DFT results

crystal; case; theory; remark; harmonic wavenumber [cm-1]; harmonic wavenumber with D in place of H [cm-1]
(0001) face of beta-Si3N4 carrying 6.0 NH2 sites and 6.0 NH sites per nm²; "band of the bend of NH bonded to two Si (the 3rd highest in wavenumber of 4 such; one mode per cell) at the reacting site after the step N-H* + Si(nPr)Cl3 → N-Si(nPr)Cl2* + HCl, 1.5 nm² cell"; r2SCAN+rVV10; "such values missed their lab check in r2SCAN+rVV10; the product may have lower forms"; 1177; 1001